crystal & symmetry & functional & result \\
\hline
TiVAg & I4/mmm & r²SCAN & closest V–V contact distance 2.52 Å; shortest Ti–V bond length 2.67 Å; closest Ag–Ag contact distance 2.71 Å \\
SrLaAuSe3 & P21/m & r²SCAN+rVV10 & shortest Au–Se bond length 2.63 Å; shortest La–Se bond length 2.98 Å; shortest Sr–Se bond length 3.13 Å \\
MgPo2 & Pa-3 & r²SCAN+rVV10 & closest Po–Po contact distance 2.96 Å; shortest Mg–Po bond length 3.03 Å \\
VHSe2 & R3m & r²SCAN+rVV10 & shortest V–H bond length 1.87 Å; shortest H–Se bond length 2.51 Å; shortest V–Se bond length 2.51 Å \\
Y(HSeO3)(SeO3)·2H2O & P212121 & r²SCAN+rVV10 & shortest H–O bond length 0.97 Å; shortest Se–O bond length 1.68 Å; shortest Y–O bond length 2.27 Å \\
Pd6Cu2In & C2/m & r²SCAN & shortest Pd–Cu bond length 2.63 Å; shortest Pd–In bond length 2.68 Å \\
alpha-P4S3I2 & - & r²SCAN+rVV10 & shortest P–S bond length 2.10 Å; shortest P–I bond length 2.49 Å \\
PrPd3S4 & Pm-3n & r²SCAN & shortest Pd–S bond length 2.39 Å; shortest Pr–S bond length 2.92 Å \\
Ba2MgV2Si4O14 & P1 & r²SCAN+U & shortest Si–O bond length 1.59 Å; shortest V–O bond length 1.80 Å; shortest Mg–O bond length 1.95 Å; shortest Ba–O bond length 2.71 Å \\
Fe5Ge3 & C2/c & r²SCAN & shortest Fe–Ge bond length 2.42 Å; closest Fe–Fe contact distance 2.49 Å \\
CsCaSb & P4/nmm & r²SCAN+rVV10 & shortest Ca–Sb bond length 3.16 Å; shortest Cs–Sb bond length 3.90 Å \\
C8H7KS2 & P21/c & r²SCAN+rVV10 & shortest C–H bond length 1.08 Å; closest C–C contact distance 1.38 Å; shortest C–S bond length 1.69 Å; shortest K–C bond length 3.03 Å \\